Simulation summary

collision theory for hard spheres 5 Å across run on the gas-phase insertion GaF3 + SiH2 → Ga(SiH2F)F2 (remark: not checked against measurements; no saddle was found, and the real rate may be far lower; may be far slower at low pressure) finished: base-10 logarithm of an upper limit to the limiting high-pressure rate constant k∞ in cm³ molecule⁻¹ s⁻¹ at 100 °C = -9.3, base-10 logarithm of an upper limit to the limiting high-pressure rate constant k∞ in cm³ molecule⁻¹ s⁻¹ at 200 °C = -9.3, base-10 logarithm of an upper limit to the limiting high-pressure rate constant k∞ in cm³ molecule⁻¹ s⁻¹ at 300 °C = -9.3, base-10 logarithm of an upper limit to the limiting high-pressure rate constant k∞ in cm³ molecule⁻¹ s⁻¹ at 400 °C = -9.2
r2SCAN with half a core hole run on non-crystalline InGaZnO₄, O atom (neighbours Zn at 1.90 Å (which has 4 O), Zn at 1.97 Å (5 O), In at 2.11 Å (6 O), Zn at 2.26 Å (5 O)), quenched structure 3, no defects, broadening of 1 eV, energy axis shifted so the ZnO peak matches experiment (remark: such values missed their lab check; a learned potential made the glass) finished: O K-edge XANES onset energy at σ = 0.25 Mb = 531.70 eV, O K-edge XAS intensity-weighted average energy (IWAE, 528–548 eV) = 538.66 eV, energy position of peak 1 of 3 in the O K-edge X-ray absorption near-edge structure = 533.8 eV, absorption peak position E_peak at the O K edge (peak 2 of 3) = 537.5 eV, O K-edge absorption peak energy (3rd of 3 peaks) = 541.2 eV
rev-vdW-DF2 run on OH* on Pt(111), surface cell area 1.29 nm² finished: mean energy of formation per adsorbate from H₂O(g) and H₂(g) at 17.1 per nm² = 0.77 eV
HSE06//r2SCAN+rVV10 run on originally bare m-HfO₂(1̄11) slab with 1.5 S atoms/nm² substituted on O sites, 1.31 nm² surface cell finished: ΔE_vac vs. the unmodified surface (referenced to the potential deep in the slab) = 0.50 eV
r2SCAN meta-GGA run on Al in Fm-3m, under a constant hydrostatic tension of 2 GPa, in shear on (111) along [11-2], other stresses relaxed, stress and strain counted from the hydrostatic state finished: ΔV/V0 at shear strain γ = 1.4% = 0.0 %, ΔV/V0 at shear strain γ = 3.5% = 0.1 %, ΔV/V0 at shear strain γ = 7% = 0.4 %, ΔV/V0 at shear strain γ = 10.5% = 0.8 %, ΔV/V0 at shear strain γ = 14% = 1.2 %
r2SCAN meta-GGA run on monoclinic (P21/c) HfO2 with Al on 6.25% of the cation sites and compensating vacancies on 1.56% of the O sites, clamped to the polar phase's (111) plane at -1% biaxial strain, in its own lowest orientation, one quasi-random Hf30Al2O63 cell (remark: not checked against measurements; the monoclinic phase is strongly distorted) finished: min(apc, bpc, cpc) = 5.036 Å, intermediate pseudocubic lattice parameter = 5.131 Å, maximum pseudocubic lattice parameter = 5.353 Å
scalar-relativistic ωB97M-V run on isolated neutral Cu–Br diatomic system, lowest state found, referenced to the free atoms (remark: not checked against measurements) finished: two-body interaction energy at 0.25 Å separation = 10331.7 eV, two-body interaction energy at 0.3 Å separation = 6815.8 eV, two-body interaction energy at 0.35 Å separation = 4495.4 eV, two-body interaction energy at 0.4 Å separation = 3090.1 eV, two-body interaction energy at 0.45 Å separation = 2215.1 eV, two-body interaction energy at 0.5 Å separation = 1618.7 eV
scalar-relativistic Hartree-Fock run on an isolated pair of neutral Sc and Ba atoms, lowest electronic state found, relative to the separate atoms (remark: not checked against measurements) finished: two-body interaction energy at 0.25 Å separation = 11712.3 eV, two-body interaction energy at 0.3 Å separation = 7529.8 eV, two-body interaction energy at 0.35 Å separation = 5094.8 eV, two-body interaction energy at 0.4 Å separation = 3597.5 eV, two-body interaction energy at 0.45 Å separation = 2630.5 eV, two-body interaction energy at 0.5 Å separation = 1942.7 eV
r2SCAN+SOC run on LuRu₂Si₂ in I4/mmm, structure optimized with r2SCAN finished: Sharvin conductance per unit area through the (001) plane = 0.664 ×10¹⁵ S/m², Sharvin conductance per unit area through the (100) plane = 0.529 ×10¹⁵ S/m², Sharvin conductance per unit area through the (110) plane = 0.498 ×10¹⁵ S/m², Sharvin conductance per unit area through the (101) plane = 0.557 ×10¹⁵ S/m², Sharvin conductance per unit area through the (111) plane = 0.503 ×10¹⁵ S/m²
RPBE//rev-vdW-DF2 run on Ni/Si-terminated NiSi(111) with adsorbed CHNH (remark: the same calculation in rev-vdW-DF2 missed its lab check) finished: ΔE_form with CH₄, NH₃ and H₂ gases as the energy reference = 1.54 eV
r2SCAN meta-GGA run on V_O defect in the interface region of a-SiO₂ on a-InGaZnO₄, interface model 2, z = 1.2 Å into a-InGaZnO₄ (z = 0 at interface 1), bonding neighbors: 1 In, 2 Zn, EF = 0 at the a-InGaZnO₄ VBM, O₂ molecules as chemical potential reference (remark: one site in one model; not checked against measurements) finished: E_f (q = +1) = 2.55 eV, E_f (q = 0) = 3.84 eV
HSE06 ΔSCF on r2SCAN geometries run on amorphous In-Ga oxide (In:Ga = 2:1), In atom (neighbours O at 2.06, 2.10, 2.12 and 2.15 Å; H at 1.88 Å; nearest metal Ga at 3.18 Å; 1.88 Å from the defect) at interstitial H (charge -1; as H on metal; nearest metals In at 1.9 Å, In at 1.9 Å, In at 2.8 Å, In at 3.0 Å and In at 3.3 Å) (remark: not checked against measurements; a learned potential made the glass; usually not the lowest form at this charge; includes a lasting rearrangement of the glass; without the cell's charged background, about 0.2 eV higher per unit of positive charge) finished: core-electron binding energy shift ΔCEBE of In 3d from the In mean in the defect-free film = -0.14 eV
r2SCAN+rVV10 run on initially bare β-Si₃N₄(101̄0) surface after substitution of 3 F for each of 2.3 N atoms per nm², removal of one surface atom as SiF4(g), 1.32 nm² surface cell (remark: not checked against measurements; a rebuilt layer, which a real surface needn't reach; an upper bound) finished: E_rem, lowest value among the sites found, any ligands sourced from the surface = 9.67 eV
HISS run on hexagonal lanthanum oxide in P3̄m1, point defect Y_{La}, spin state with total moment 1 μB for defect charge +1 and 0 μB for defect charge 0 (remark: such values missed their lab check) finished: structural relaxation energy of the q = +1 state from the atomic positions of the q = 0 state = 1.12 eV, electron–phonon coupling strength (Huang–Rhys factor) in charge state +1, from the geometry of charge state 0 = 42, effective vibrational energy ħΩ of the charge +1 state along the +1/0 configuration coordinate = 22 meV, structural relaxation energy of the q = 0 state from the atomic positions of the q = +1 state = 1.17 eV, electron–phonon coupling strength (Huang–Rhys factor) in charge state 0, from the geometry of charge state +1 = 44, effective vibrational energy ħΩ of the charge 0 state along the +1/0 configuration coordinate = 22 meV
CCSD(T)//ωB97X-D3(BJ) run on gas-phase reaction CH3C(O)OH + SiH(NH2)3 → H2 + Si(NH2)3(OC(O)(CH3)), second reactant: a molecular model of a hydride on nitride; surface modeled: silicon nitride (remark: not checked against measurements) finished: enthalpy barrier at 298 K with respect to the free reactants on the singlet potential energy surface = 73.0 kJ mol⁻¹
PBE0-D3(BJ)/SMD//B3LYP-D4 run on aqueous cleavage of the Hf-O bond of Hf(OH)3-OAl(OH)2(H2O) (a cluster model of doped or mixed HfO2) by acid hydrolysis with H3O⁺, hydrolysis in 1 M etchant with 3 extra explicit solvent waters (remark: this method missed its lab check; the metal has fewer neighbors than in many solids, so may react far more easily than its film; the metal may hold too few waters; ωB97M-V's barriers on metals are below measured ones; forms with a further bridge, which can be much lower, were left out) finished: activation free energy at 25 °C (largest rise from the reactants or any earlier minimum) = 48.9 kJ mol⁻¹, log10 k (Eyring, per bond, k in s⁻¹, 25 °C, 1 M etchant) = 4.2